Computed values

Crystal	Space group	Case	Method	Calculated VBM–CBM gap [eV]
intermetallic LaZnAl (001) surface	Pnma, #62	11.2 Å thin film	HSE06	0.0
magnesium silver aluminum sulfide (Mg₂AgAlS₄)	I4̄2m, #121	-	HSE12s	3.6